OH-terminated amorphous SiO2 (4.1 OH/nm²), reaction O-H* + O-B(OH)2* → (O)2B(OH)* + H2O (condensation; following O-H* + BCl3 → O-BCl2* + HCl and then O-BCl2* + H2O → O-BCl(OH)* + HCl and then O-BCl(OH)* + H2O → O-B(OH)2* + HCl; the grafted B is bonded to one O of the surface), surface cell area 1.45 nm² | transition-state theory on HSE06-D3(BJ)//r²SCAN+rVV10 (remark: not checked against measurements; one patch of a glass that a learned potential made) | log10 of the rate constant of crossing the barrier in s⁻¹ (100 °C) 3.7 | log10 of the rate constant of crossing the barrier in s⁻¹ (200 °C) 5.5 | log10 of the rate constant of crossing the barrier in s⁻¹ (300 °C) 6.6 | log10 of the rate constant of crossing the barrier in s⁻¹ (400 °C) 7.4